First-principles data

compound & space group & case & method & calculated band gap [eV] \\
\hline
BaSrZrTiO6 & Pmm2 & - & HSE06 hybrid DFT & 3.85 \\
MgCl$_2$ & - & 2D sheet & HSE06@PBE & 7.49 \\
rhombohedral ordered KCl$_{0.5}$Br$_{0.5}$ & R$\bar{3}$m & - & GW (G0W0 from PBE) & 7.18 \\
orthorhombic TiSi$_2$O$_6$ & C222 & ε$_{biax}$ = -1.5% in the (001) plane & DFT (PBEsol) & 4.21 \\